Computed values

## IrBa2Si in P-3m1
r²SCAN results
minimum iridium–silicon bond distance d_min: 2.31 angstrom
minimum barium–iridium bond distance d_min: 3.37 angstrom

## Ti3Ni7 in C2/m
r²SCAN results
minimum titanium–nickel bond distance d_min: 2.47 angstrom
Ni–Ni nearest-neighbor distance: 2.52 angstrom

## ULa3Na3Te8 in R-3m
r²SCAN+rVV10 results
minimum uranium–tellurium bond distance d_min: 3.10 angstrom
minimum lanthanum–tellurium bond distance d_min: 3.22 angstrom
minimum sodium–tellurium bond distance d_min: 3.23 angstrom

## Ti8Ge2Sb in C2/m
r²SCAN results
minimum titanium–germanium bond distance d_min: 2.63 angstrom
minimum titanium–antimony bond distance d_min: 2.77 angstrom

## IrRh2Zr in P4/mmm
r²SCAN results
Rh–Rh nearest-neighbor distance: 2.78 angstrom
minimum zirconium–iridium bond distance d_min: 2.78 angstrom

## Sn2Mg5Si2 in Cmce
r²SCAN results
Si–Si nearest-neighbor distance: 2.37 angstrom
minimum magnesium–silicon bond distance d_min: 2.72 angstrom
minimum magnesium–tin bond distance d_min: 2.94 angstrom

## Y2Pd2Zn15 in R-3m
r²SCAN results
Zn–Zn nearest-neighbor distance: 2.53 angstrom
minimum palladium–zinc bond distance d_min: 2.67 angstrom
minimum yttrium–palladium bond distance d_min: 2.95 angstrom

## RhTaP in P-62m
r²SCAN results
minimum rhodium–phosphorus bond distance d_min: 2.31 angstrom
minimum tantalum–phosphorus bond distance d_min: 2.51 angstrom

## Mg3Fr2H8 in C2/m
r²SCAN results
minimum magnesium–hydrogen bond distance d_min: 1.92 angstrom
minimum francium–hydrogen bond distance d_min: 2.86 angstrom

## Bi2LaK3S6 in C2/m
r²SCAN+rVV10 results
minimum bismuth–sulfur bond distance d_min: 2.85 angstrom
minimum lanthanum–sulfur bond distance d_min: 2.90 angstrom
minimum potassium–sulfur bond distance d_min: 3.15 angstrom

## TlCuSe2O8 in R-3
r²SCAN results
minimum selenium–oxygen bond distance d_min: 1.63 angstrom
minimum copper–oxygen bond distance d_min: 1.97 angstrom
minimum thallium–oxygen bond distance d_min: 2.98 angstrom

## PbLi3 in Fm-3m
r²SCAN results
Li–Li nearest-neighbor distance: 2.89 angstrom
minimum lithium–lead bond distance d_min: 2.89 angstrom

## Al3Ni12Zr in P4/mmm
r²SCAN results
minimum nickel–aluminum bond distance d_min: 2.48 angstrom
Ni–Ni nearest-neighbor distance: 2.48 angstrom
minimum zirconium–nickel bond distance d_min: 2.55 angstrom

## ScCuAg2 in I-4m2
r²SCAN results
minimum copper–silver bond distance d_min: 2.85 angstrom
minimum scandium–silver bond distance d_min: 2.85 angstrom
minimum scandium–copper bond distance d_min: 2.85 angstrom

## OsCs2Br2F4 in Fmmm
r²SCAN+rVV10 results
minimum osmium–fluorine bond distance d_min: 1.91 angstrom
minimum osmium–bromine bond distance d_min: 2.49 angstrom
minimum cesium–fluorine bond distance d_min: 3.27 angstrom

## Te5Br2 in C2/c
r²SCAN+rVV10 results
Te–Te nearest-neighbor distance: 2.82 angstrom
minimum tellurium–bromine bond distance d_min: 2.96 angstrom